Computed values

Zr2InN [Cmcm], (001) surface, 4.6 Å film
functional: r2SCAN+SOC
remark: doubtful: it includes the strain energy of another functional's geometry
surface energy σ: 1.32 J/m2

Yb3Pt4 [R-3, rhombohedral], point defect V_Pt^× (site 2 of 3), periodic cell with 28 atoms
functional: r²SCAN
remark: doubtful
mean outward NN displacement Δr around the defect: -0.006 angstrom
maximum change in position of a host atom: 0.079 angstrom

Au3O2 [R-3m]
functional: r²SCAN
atomic volume: 16.5 Å3/atom

HfTi2VN4 [P4mm, tetragonal], point defect Mo_Ti (site 1 of 2), site fraction 1/8
functional: HSE06
mean density of states in a window of roughly ±0.4 eV centred on EF: 0.367 states/eV per atom